Calculations on interstitial O in alpha-Al2O3 in R-3c (charge +2, spin 1, about C1 symmetry) with DD-PBE0 on HSE06 geometries (remark: a lower, rearranged state exists; the ground state is unsure) yield a net spin on all the Al atoms of -0.02 electrons and a net spin on all the O atoms of 2.02 electrons.